Simulation summary

1. low-density non-crystalline InGaZnO₄ (mass density 5.53 g/cm³), O atom (bonded to 1 Ga and 3 Zn; 3.59 Å from the defect) at an O vacancy holding one H (charge -1; as H on metal; the missing O was bonded to 1 Ga and 2 Zn; nearest metals Zn at 1.8 Å, Zn at 2.5 Å, Ga at 2.7 Å, Zn at 3.4 Å and Ga at 3.8 Å): DFT (r2SCAN) (remark: not checked against measurements; a learned potential made the glass; metals trap two of the electrons, and in HSE06 such forms are almost never as stable as charge +1; without the cell's charged background, about 0.2 eV higher per unit of positive charge; with the core hole its sign may differ) ΔEB(O 1s, initial state) with respect to the pristine-film O average 0.38 eV, change in the atom's initial-state O 1s binding energy on introducing the defect -0.12 eV